## Cr-Cu compound Cr5Cu [P4/mmm]
PBEsol results
bulk modulus B0: 252 GPa

## Hg2 S5 Se1 Zn4 [P3m1]
PET-OMat-S (machine-learned potential) results
bulk modulus B0: 58 GPa

## cobalt niobium germanide Co2Nb3Ge4 [C2/m]
PET-OMat-S (machine-learned potential) results
bulk modulus B0: 163 GPa

## palladium indium telluride Pd2InTe [P-6m2]
r2SCAN results
bulk modulus B0: 107 GPa